BN [P63/mmc], started as NiAs type by LDA -> calculated E_gap 1.58 eV; vs experimental value: BN (h-BN, P63/mmc): band gap = 6.1 eV
Ca2GaPb intermetallic [Amm2, no. 38] by PBE+D3(BJ) -> calculated E_gap 0.00 eV
In2Au3Sn2 intermetallic [C2/m, no. 12], constrained to the In2Cu3Sn2 lattice by AM05 (remark: doubtful) -> calculated E_gap 0.00 eV
zinc hafnium oxide (ZnHfO3) [R3c, no. 161] by HSE06@PBE -> calculated E_gap 5.40 eV
rubidium potassium titanium chloride (RbKTiCl6) [F-43m, no. 216], under uniaxial strain of +1% in the [001] direction, other dimensions fixed by GW (G0W0 from PBEsol) -> calculated E_gap 4.70 eV
SnSi7C4Ge4 [P3m1, no. 156], (0001) in-plane biaxial strain of +1.6%, no out-of-plane cell relaxation by GGA-PBE -> calculated E_gap 0.00 eV
WMo7 [P2/m], -2.4% biaxial strain in the (100) plane by LDA -> calculated E_gap 0.00 eV
Ruddlesden–Popper Sr3V2O7 [I4/mmm], +2% uniaxial strain along [001] by rSCAN -> calculated E_gap 0.00 eV
ZrSi5N8 [Pm, no. 6], (010)-plane biaxial strain: -1.5% by GGA-PBEsol -> calculated E_gap 2.60 eV
AlBNP [P3m1, no. 156], (0001)-plane biaxial strain: +1% by LDA -> calculated E_gap 1.22 eV
indium scandium aluminum oxide (In2ScAlO6) [P4/mmm, no. 123], at 10 gigapascals by GGA-PBEsol -> calculated E_gap 0.00 eV
tantalum oxide (Ta2O5) [Pmmn, no. 59], uniaxially strained by -1.5% along [010] by GLLB-SC -> calculated E_gap 4.61 eV; vs experimental value: unstrained Ta2O5 (phase not stated): band gap = 3.85 eV (crystalline)
ScGe2SbTe5 [P3m1, no. 156] by r2SCANh -> calculated E_gap 0.71 eV
In2PBr [P-6m2, no. 187] by HSE06@PBE -> calculated E_gap 1.06 eV
cassiterite (SnO2) by PBE0@PBE -> calculated E_gap 3.69 eV; vs experimental value: band gap = 3.5 eV (n-type electrode)
ideal β-cristobalite GeO2 by r²SCAN -> calculated E_gap 3.65 eV; vs experimental value: GeO2 (amorphous): optical gap = 5.63 eV